Computed values

We ran HSE06 ΔSCF on r2SCAN+rVV10 geometries on a Si atom (in H6NSi2; bonded to 3 H and N; one of 2 alike) of reacted trisilylamine (split into H6NSi2 (on Hf) and SiH3 (on O)) on HfO<sub>2</sub>(001) (monoclinic, fluorinated, bridging F: 7.6 nm⁻²) (coverage 0.95 per nm²) (remark: not checked against measurements; one of several forms of this termination; the surface is metastable, as it has a lower form; other products may be lower) and found that its Si 2p3/2 core-level shift with respect to gaseous SiH<sub>3</sub>(NSi<sub>2</sub>H<sub>6</sub>) (its Si bound to 3 H and N) is -0.88 eV.